Q: What does r²SCAN+rVV10//rev-vdW-DF2 give for the elementary step SiH$_3$Cl* → SiH$_2$Cl* + H* on Mo$_3$Si(110) (Si termination) with N(CH$_3$)$_2$ pre-adsorbed at 3.7 per nm² (A = 1.35 nm²) (remark: the same calculation in rev-vdW-DF2 missed its lab check on clean surfaces' barriers; the layer rearranges into a higher form than its reference, and a lower one may exist; the search may have missed a lower arrangement of the layer)?
A: The E$_{TS}$ − E(separately adsorbed products) is 0.03 eV, the apparent activation energy relative to the gas-phase reactant is -1.15 eV and the ΔΔE_TS (covered − clean, each vs. gas phase) is 0.34 eV.

Task: estimate the HISS result for vanadium (V, which isn't a vacancy) on Si's site next to a vacancy of Si in 4H-SiC (space group P63mc) (on the hexagonal site of Si and the quasi-cubic site of Si, net spin 2 μB at charge -1 and 1 μB at charge -2) (remark: the spin is unsure).
Answer: offset ΔQ of the potential energy curve minima for charge states -1 and -2 1.30 amu^½ Å and largest single-atom relaxation between charge states -1 and -2 0.12 Å